Crystal & Space group & Theory & Result \\
\hline
Ac2 O5 Pd1 Ra1 & P4/mbm & r2SCAN & electron mass (in the ab plane) 3.8 m_e; electron mass (along c) 9.2 m_e \\
Cs2 F4 Mo1 O2 & Cmc2$_1$ & r2SCAN & electron mass (along c) 34 m_e \\
Sr2Mg3H10 & C2/m & r2SCAN & electron mass (along b) 0.45 m_e; electron mass (at 6° from c) 0.74 m_e; electron mass (at 6° from the normal to the bc plane) 1.9 m_e \\
Cu2(OH)3Cl & P21/c & r2SCAN & electron mass (at 22° from the normal to the bc plane) 18 m_e; electron mass (along b) 28 m_e; electron mass (at 2° from [10−1]) 33 m_e \\
Ca1 Ga1 O4 Tl1 & Cmcm & r2SCAN & electron mass (along c) 0.20 m_e; electron mass (along b) 0.31 m_e; electron mass (along a) 0.41 m_e \\
C$_{13}$H$_{18}$BrNO & P2$_1$ & r²SCAN+rVV10 & electron mass (at 3° from a) 4.4 m_e; electron mass (along b) 7.3 m_e; electron mass (at 3° from the normal to the ab plane) 30 m_e \\
Cl2 Se2 Sn3 & C2/m & r²SCAN+rVV10 & electron mass (normal to the ab plane) 0.15 m_e; electron mass (along b) 0.24 m_e; electron mass (along a) 0.48 m_e \\
Bi1 Eu1 O6 Ra2 & C2/m & r2SCAN & electron mass (at 10° from the normal to the bc plane) 4.6 m_e; electron mass (along b) 9.2 m_e; electron mass (at 10° from c) 9.5 m_e \\
B1 O6 Y3 & Cmc2$_1$ & r2SCAN & electron mass (along a) 1.5 m_e; electron mass (along c) 2.5 m_e; electron mass (along b) 10 m_e \\
C2H2AgN3 & P-1 & r²SCAN+rVV10 & electron mass (at 13° from c) 0.56 m_e; electron mass (at 13° from [1−10]) 0.58 m_e; electron mass (at 19° from [110]) 2.2 m_e \\
Fr2KNiF6 & I4/mmm & r²SCAN+U & electron mass (in the ab plane) 4.5 m_e \\
O4 Ru1 & C2/c & r²SCAN+rVV10 & electron mass (along b) 2.0 m_e; electron mass (at 22° from c) 2.5 m_e; electron mass (at 22° from the normal to the bc plane) 3.9 m_e \\
Cs1 K1 Li2 Te2 & P4mm & r²SCAN+rVV10 & electron mass (in the ab plane) 0.32 m_e; electron mass (along c) 0.27 m_e \\
Ba1 F7 Ga1 Zn1 & P2$_1$/c & r2SCAN & electron mass (at 17° from [101]) 0.52 m_e; electron mass (along b) 0.53 m_e; electron mass (at 12° from [10−1]) 0.55 m_e \\
Cd3 F6 Ge1 Se2 & C2/m & r2SCAN & electron mass (along b) 0.28 m_e; electron mass (at 9° from the normal to the ab plane) 0.33 m_e; electron mass (at 9° from a) 0.39 m_e \\
Cd1 F6 Li2 Zn1 & R3 & r2SCAN & electron mass (in the ab plane) 0.56 m_e; electron mass (along c) 0.54 m_e \\
Ba3 Hf2 S7 & Cmmm & r²SCAN+rVV10 & electron mass (along c) 0.18 m_e; electron mass (along a) 0.20 m_e \\
Al1 Li4 O6 Sb1 & C2 & r2SCAN & electron mass (along b) 0.58 m_e; electron mass (at 6° from the normal to the bc plane) 0.59 m_e; electron mass (at 6° from c) 0.89 m_e \\
Cu1 H2 Rb1 & Fddd & r2SCAN & electron mass (along a) 0.26 m_e; electron mass (along b) 0.52 m_e; electron mass (along c) 0.78 m_e \\
TlErMo2O8 & P-3m1 & r2SCAN & electron mass (in the ab plane) 1.2 m_e; electron mass (along c) 38 m_e \\
NaNb3O8 & Ibam & r2SCAN & electron mass (along a) 0.89 m_e; electron mass (along b) 2.0 m_e; electron mass (along c) 5.3 m_e \\
Bi1 Sb1 Se2 Te1 & R3m & r²SCAN+rVV10 & electron mass (in the ab plane) 0.21 m_e; electron mass (along c) 0.40 m_e \\
Br8 Pa1 Sn2 & C2/m & r²SCAN+rVV10 & electron mass (along b) 12 m_e \\
GeTe & Pnma & r²SCAN+rVV10 & electron mass (along a) 0.093 m_e; electron mass (along b) 1.2 m_e; electron mass (along c) 1.6 m_e \\